{"formula": "zinc-blende GaP", "sg": "F-43m", "case": "Mg on Ga's site next to a vacancy of P, charge +1, spin 1/2, about C3v symmetry, nucleus: Mg with 3 P at 2.46 Å, part of the defect, 3.95 Å from the atom with the most spin", "xc": "r2SCAN on HSE06 geometries", "remark": "this charge is never the stable one; the isotropic part lacks core polarization", "isotropic part of the ²⁵Mg hyperfine tensor [MHz]": -4.08, "axial component b of the ²⁵Mg hyperfine tensor (A_∥ = A_iso + 2b) [MHz]": -1.38}
{"formula": "H-terminated Si(100)-(2×1) with 3.4 H per nm² replaced by F", "case": "one impact of a neutral 25 eV Ar atom, incident along the normal, on a line that passes 1.44 Å from F 1.5 Å above the top and 1.75 Å from Si at the top, slab at 0 K, depths below the host's highest atom, negative above it", "xc": "r2SCAN molecular dynamics", "remark": "one trajectory, not a mean", "slab KE at t = 1.2 fs [eV]": 0.00, "slab KE at t = 7.1 fs [eV]": 0.00, "slab KE at t = 13 fs [eV]": 0.03, "slab KE at t = 19 fs [eV]": 0.61, "slab KE at t = 25.4 fs [eV]": 2.95, "slab KE at t = 32.1 fs [eV]": 4.52}
{"formula": "alpha-Al2O3", "sg": "R-3c", "case": "La on Al's site next to La on Al's site, charge +1, spin 1/2, about C1 symmetry", "xc": "hybrid DFT (HSE06)", "combined contribution of all aluminum atoms to the net spin magnetisation [electrons]": -0.01, "combined contribution of all lanthanum atoms to the net spin magnetisation [electrons]": 0.03, "combined contribution of all oxygen atoms to the net spin magnetisation [electrons]": 0.99}
{"formula": "acidic hydrolysis of Si(OH)3-OH at the Si-O bond by H3O⁺ in aqueous solution", "case": "4 further explicit waters, etchant at 1 mol/L, associative path", "xc": "ωB97M-V/SMD//B3LYP-D4", "remark": "this method missed its lab check; the change with temperature is unreliable; probably too high, as the hydronium must stay beside the bond", "activation free energy at 80 °C (largest rise from the reactants or any earlier minimum) [kJ mol⁻¹]": 80.6, "log10 of the Eyring rate constant per bond (s⁻¹) at 80 °C and 1 M etchant": 0.9, "activation free energy at 160 °C (largest rise from the reactants or any earlier minimum) [kJ mol⁻¹]": 97.5, "log10 of the Eyring rate constant per bond (s⁻¹) at 160 °C and 1 M etchant": 1.2}
{"formula": "zinc-doped GaAlAs2 (P-4m2) with [Zn_Al] = 1.4×10²¹ cm⁻³ (12.5% of that sublattice)", "case": "ordered alloy, periodic array of neutral dopants, at the undoped r2SCAN lattice, no spin-orbit coupling", "xc": "LAK on r2SCAN geometries", "remark": "not checked against measurements", "scattering potential of the dopant for valence band holes (product of cell volume and r.m.s. matrix element, wave vector change 0.78 Å⁻¹, 0.23 eV from the band edge) [eV Å³]": 85}
{"formula": "a-In–Ga–Zn–O with cation ratio In:Ga:Zn = 5:1:6", "case": "O atom (bonded to 1 In and 3 Zn; 2.86 Å from the defect) at interstitial H (charge -1; as H on metal; nearest metals Zn at 1.7 Å, In at 1.9 Å, Zn at 2.2 Å, Zn at 3.3 Å and In at 3.5 Å)", "xc": "HSE06 on r2SCAN geometries", "remark": "such values missed their lab check; a learned potential made the glass; usually not the lowest form at this charge", "¹⁷O quadrupole coupling constant (C_Q) [MHz]": -1.95}
{"formula": "Na adatom on monolayer 1H-MoS2 (free-standing, one S vacancy in the upper face) under 6% biaxial tension", "case": "where it lands from above", "xc": "r2SCAN+rVV10", "remark": "this method missed its lab check", "z (mid-plane of the sheet = 0) [angstrom]": 2.66}
{"formula": "Ga-doped monoclinic ZrO2 (P21/c) with Ga on 6.25% of cation sites and charge-compensating vacancies on 1.56% of O sites", "case": "clamped to the polar phase's (111) plane at +1% biaxial strain, in its own lowest orientation, one quasi-random Zr30Ga2O63 cell", "xc": "DFT (r2SCAN)", "remark": "not checked against measurements", "energy difference from the polar Pca2_1 film, E − E_film(Pca2_1) [meV per formula unit]": 34.2}
{"formula": "C on O's site with added F near the interface of amorphous SiO2 on amorphous InGaZnO4 (model 2)", "case": "3.7 Å into the amorphous InGaZnO4 from interface 1", "xc": "TASK", "remark": "one site in one model; the glass itself may hold the carrier; includes a wider rearrangement of the stack; an unsure charge correction; the same calculation in HSE06 missed its lab check", "+5/+3 CTL referenced to the VBM of amorphous InGaZnO4 [eV]": 1.91, "+3/+1 CTL referenced to the VBM of amorphous InGaZnO4 [eV]": 2.37}
{"formula": "O_i point defect near the interface of a-HfO2 on a-InGaZnO4", "case": "6.9 Å into the amorphous InGaZnO4 from interface 2, bonded to 1 In + 1 O + 1 Zn at charge 0, bonded to 1 Ga + 3 Zn at charge -2", "xc": "DFT (r2SCAN)", "remark": "one site in one model; includes a wider rearrangement of the stack; the defect moves or rebonds away from this site; not converged with the cell's size; its depth differs with its charge; the same calculation in HSE06 missed its lab check", "effective electron correlation energy, U_eff, of the defect in charge state -1 [eV]": -1.18}
{"formula": "gas-phase dissociation Ti(tBu)(OMe)3 → Ti(OMe)3 + tBu", "xc": "PBE0-D3(BJ)//ωB97X-D3(BJ)", "remark": "not checked against measurements", "BDE(0 K) [eV]": 1.93}
{"formula": "Hf0.5Zr0.5O2:(Mg,Nb) in the polar Pca2₁ phase, on 6.25% and 12.5% of cation sites respectively", "case": "stress-free, one quasi-random Hf13Zr13Nb4Mg2O64 cell", "xc": "DFT (r2SCAN)", "remark": "not checked against measurements", "a-axis length [angstrom]": 5.258, "b [angstrom]": 5.020, "c [angstrom]": 5.060}